{"compound": "the reaction SiF3N(CH3)2* → SiF2N(CH3)2* + F* on Ni-terminated δ-Ni2Si(100) (axes b < a < c)", "method": "r²SCAN+rVV10//rev-vdW-DF2", "remark": "the same calculation in rev-vdW-DF2 missed its lab check", "forward activation barrier from the adsorbed reactant [eV]": 1.03, "transition-state level on the energy profile, with the gas-phase reactant as zero [eV]": -0.32}